Calculated properties

[PBEsol+DMFT] Co₅AlCu [I4mm, tetragonal]: largest lasting magnetic moment of any d shell in the paramagnetic regime = 0.939 Bohr magnetons, largest instantaneous d-shell moment m_inst = 1.646 Bohr magnetons, quasiparticle mass renormalization = 2.325
[DD-r2SCANH] Al₃PO₇ [R3m, rhombohedral]: calculated E_g^dir = 9.583 eV
[PBEsol] Ga₃Se₃S [R3̄m, rhombohedral]: enthalpy of formation = -0.46 eV atom⁻¹
[r2SCAN+rVV10+SOC] La₃Ni₂S₆ [I4/mmm, tetragonal], +2.4% (001) biaxial strain: V/N = 22.4 Å3/atom
[evGW0@r2SCAN] ScGeBiTe4, sheet, +3% biaxial strain in its plane: calculated electronic band gap = 1.33 eV
[HISS] Pt₄NiAl₂Si₃ [Amm2, orthorhombic]: calculated electronic band gap = 0.00 eV
[TASK] SbN₂F₅ [Immm, orthorhombic]: electron effective mass = 1.53 m0
[optB88-vdW] Ta₂NbIr₃In₃ [Amm2, orthorhombic] (remark: doubtful: it includes the strain energy of another functional's geometry): enthalpy of formation = -0.23 eV atom⁻¹